m-hafnium oxide, P_O defect, at the O site with 3 Hf neighbors (average distance 2.08 Å), spin moment 0 μB in the +7 charge state and 1 μB in the +6 charge state; HSE06 (remark: it has rearranged away from the named sites; one charge is never the lowest (negative U); an unsure charge correction); ε(+6/+7) − Ev: 2.89 eV; Ec − ε(+6/+7): 2.83 eV